First-principles data

crystal; space group; functional; mean atomic volume [Å³ per atom]
AgNCO; Cmcm; rVV10; 15
HI2K; I4/mcm; vdW-DF3-opt1; 32
NiTa; P4/nmm; mBEEF; 14
BaSrMg4In2Ga2; Amm2; PET-OMat-S (machine-learned potential); 27